Computed values

formula & space group & system & functional & remark & result \\
\hline
Ir4Rh & R-3m & (10-11) surface, 7.0 Å film & r2SCAN & - & mean distance to the nearest neighbour 2.605 Å; distance between the film's outermost nuclei 6.154 Å; shortest distance between two atoms 2.578 Å \\
YPtPdIn & P63mc & - & optB88-vdW & - & density of states within about 0.4 eV of the Fermi level 0.530 states/eV per atom \\
monoclinic Al$_{5}$As$_{3}$NSb & Cm & tellurium-on-arsenic substitution (TeAs) (site 1 of 3), 1/18 substitution & HSE06 & - & calculated gap between filled and empty levels 0.000 eV \\
BaSe$_{4}$TiZn & - & (100)-cut slab, thickness: approx. 12 Å, indexing: ordered cell, substitution: S for outermost Se & HISS & - & electron affinity 3.51 eV \\
rhombohedral Ca$_{2}$Ga$_{2}$LaZn$_{2}$ & R-3m & - & MACE-MPA-0 (machine-learned potential) & - & shear modulus (Hill average) 16.85 GPa; Young's modulus (Hill average) 39.44 GPa; elastic constant C11 83.74 GPa; elastic constant C12 18.41 GPa; elastic constant C13 16.14 GPa; elastic constant C33 10.13 GPa \\
monoclinic AgAu$_{4}$ & C2/m & - & SevenNet-l3i5 (machine-learned potential) & doubtful & volume 18.1 Å³ per atom \\
Li3TaO4 & P2/c & Pt substituting for Li (site 3 of 3), 1 in 12 & SCAN+rVV10 & doubtful: it includes the strain energy of another functional's geometry & substitution energy 6.96 eV \\
tetragonal ordered Hf$_{2.5}$Ti$_{0.5}$ZrO & I4/mmm & - & MACE-MPA-0 (machine-learned potential) & - & formation energy -1.09 eV per atom \\